- monoclinic Hg₂ZnSTe₂ (Cm, no. 8), neutral missing sulfur atom (next to 1 Hg and 3 Zn), 36-atom supercell, referenced to the pure elements: HSE06 hybrid DFT (remark: doubtful: it includes the strain energy of another functional's geometry) formation energy 1.6 eV
- monoclinic Zn₂SnAs₃ (Cc, no. 9), neutral missing tin atom, 36-atom supercell, referenced to the pure elements: r2SCAN meta-GGA formation energy 1.3 eV
- La2Ag4ZnAl3 (C222), neutral La-on-Al antisite (5-fold site), 30-atom cell, from the pure elements: r2SCAN meta-GGA formation energy 1.3 eV
- V2WMoS8 (P-6m2), neutral Li interstitial, 36-atom cell, from the pure elements: optPBE-vdW (remark: doubtful: it includes the strain energy of another functional's geometry) formation energy -1.9 eV